Computed values

## Hg₃S₂Te in C2, carriers: holes
HSE06 results
minimum effective mass of holes over all directions at the HSE06 level: 0.40 m_0
largest principal hole effective mass (HSE06): 4.43 m_0
assured HSE06 hole DOS effective mass: 0.77 m_0
Nv*K* for holes (HSE06): 1.2
assured p-type complexity factor at the HSE06 level: 1.2
smallest HSE06 direct gap between the top two valence bands near the band edge: 0.27 eV

## Ba₂Li₃MgSb₄ in P4̄m2
r2SCAN results
total magnetic moment per atom: 0.00 μB per atom